| formula | space group | system | measured | method | remark | work function [eV] |
|---|---|---|---|---|---|---|
| Sc3Al2N5 | C2/m | (100) surface plane, 8.8 Å thick | - | DFT-PBEsol | - | 4.72 |
| HfPdAl | F-43m | (110) surface plane, 10.9 Å thick | - | AM05 | - | 3.58 |
| SnGeSe4 | P2/m | sheet, 2L | - | PBE+D3(BJ) | doubtful | 5.67 |
| PtPdGeSi | Pmc21 | (110) surface plane, 9.3 Å thick | - | DFT-PBEsol | - | 4.83 |
| PdAsSe | - | (110) film, ≈9 Å thick, Se → S substitution at the outermost Se sites | - | DFT-PBEsol | - | 5.17 |
| LiSbSe2 | P4/nmm | sheet, 2L | - | revPBE+D3(BJ) | doubtful | 4.46 |
| CdO | Fm-3m | (001) surface, 9.4 Å film | - | DFT-PBEsol | doubtful | 4.96 |
| WMoN2 | P-3m1 | (10-10) surface, 7.3 Å film | - | r2SCAN+D3(BJ) | - | 4.51 |
| BaSnPCl | R3m | sheet, 2L | - | rev-vdW-DF2 | doubtful | 3.91 |
| CoNi2Al3 | P-3m1 | (10-10) surface, 7.0 Å film | - | DFT-r2SCAN | - | 4.48 |
| rutile VO2 | - | (100) surface plane, 4.5 Å thick | VO2 (P21/c): work function 4.81 eV | DFT-PBEsol | - | 5.41 |
| ZnPt | P213 | (001) surface plane, 9.7 Å thick | - | DFT-PBEsol | - | 4.96 |